Simulation summary

r²SCAN run on Al1 Co1 Ge1 O5 in P-1, No. 2 finished: ρ = 5.51 g/cm^3, energy relative to the most stable decomposition products = 45 meV/atom, energy of cohesion = 5.39 eV per atom
r²SCAN run on Ag15 As1 Hg1 Mo1 O16 S2 Te4 in P1, No. 1 finished: ρ = 6.82 g/cm^3, energy of cohesion = 3.58 eV per atom
r²SCAN run on Cu2 O2 Sr1 in I41/amd, No. 141 finished: computed energy gap = 2.1 eV; vs observed: band gap 3.2 eV (p-type)
r²SCAN run on Rh3 Ti1 Zn2 in P4/nmm, No. 129 finished: V/N = 14 Å³ per atom